r²SCAN+U+rVV10 gives monoclinic Cl₆Fe₂Tl in C2 an average Bader charge of Tl of 0.80 e, an average Bader charge of Fe of 1.46 e and an average Bader charge of Cl of -0.62 e.
r²SCAN+rVV10 predicts that trigonal InIr₂Te₃ in P-3m1 has an average Bader charge of In of 0.76 e, an average Bader charge of Ir of -0.56 e and an average Bader charge of Te of 0.12 e.
r2SCAN predicts that monoclinic PS₃Sc₆Se₂ in C2/m has an average Bader charge of Sc of 1.63 e, an average Bader charge of P of -2.02 e, an average Bader charge of Se of -1.44 e and an average Bader charge of S of -1.62 e.
r2SCAN predicts that Cu8Zn2Ga in C2/m has an average Bader charge of Cu of -0.08 e, an average Bader charge of Zn of 0.20 e and an average Bader charge of Ga of 0.25 e.
r2SCAN predicts that monoclinic B₃H₁₂N₂Rb in P2₁/c has an average Bader charge of Rb of 0.87 e, an average Bader charge of B of 1.98 e, an average Bader charge of N of -1.55 e and an average Bader charge of H of -0.31 e.
r2SCAN predicts that tetragonal ClOPm in P4/nmm has an average Bader charge of Pm of 2.18 e, an average Bader charge of O of -1.38 e and an average Bader charge of Cl of -0.80 e.
r2SCAN gives GaV2S4 in Imm2 an average Bader charge of Ga of 0.68 e, an average Bader charge of V of 1.47 e and an average Bader charge of S of -0.90 e.
r2SCAN predicts that orthorhombic CaMg₄ in Immm has an average Bader charge of Ca of 1.21 e and an average Bader charge of Mg of -0.22 e.
r2SCAN predicts that orthorhombic Cr₃Nb₂Si₃ in Amm2 has an average Bader charge of Nb of 0.79 e, an average Bader charge of Cr of 0.52 e and an average Bader charge of Si of -1.04 e.
r²SCAN+rVV10 gives trigonal Br₆InSmSr in P-31c an average Bader charge of Sr of 1.59 e, an average Bader charge of Sm of 2.03 e, an average Bader charge of In of 0.78 e and an average Bader charge of Br of -0.73 e.
r²SCAN+rVV10 predicts that monoclinic AlSe₂ in C2/m has an average Bader charge of Al of 2.21 e and an average Bader charge of Se of -1.11 e.
r2SCAN gives YNi2Ga3 in Cmcm an average Bader charge of Y of 1.63 e, an average Bader charge of Ni of -0.55 e and an average Bader charge of Ga of -0.18 e.
r²SCAN+rVV10 gives monoclinic HgITe in C2/m an average Bader charge of Hg of 0.29 e, an average Bader charge of Te of 0.04 e and an average Bader charge of I of -0.33 e.
r²SCAN+rVV10 predicts that monoclinic Br₆Fr₅Na in C2/m has an average Bader charge of Fr of 0.84 e, an average Bader charge of Na of 0.90 e and an average Bader charge of Br of -0.85 e.
r²SCAN+rVV10 gives monoclinic As₃La₆Sb₂Te in C2/m an average Bader charge of La of 1.62 e, an average Bader charge of Sb of -1.61 e, an average Bader charge of As of -1.73 e and an average Bader charge of Te of -1.32 e.
r2SCAN gives Ca3Mg4Si4 in Immm an average Bader charge of Ca of 1.35 e, an average Bader charge of Mg of 1.50 e and an average Bader charge of Si of -2.51 e.